Computed values

low-cristobalite SiO₂ (101) facet terminated by single silanols at 4.9/nm², C atom (in C2H6Ga; bonded to 3 H and Ga; one of 2 alike) of the adsorbed product of the step O-H* + GaMe3 → O-GaMe2* + CH4, coverage 0.61 per nm²
functional: PBEsol ΔSCF on r2SCAN+rVV10 geometries
remark: not checked against measurements; the product may have lower forms
core-level C 1s binding-energy shift (relative to C bonded to 3 H and Ga in gaseous GaMe3): -0.36 eV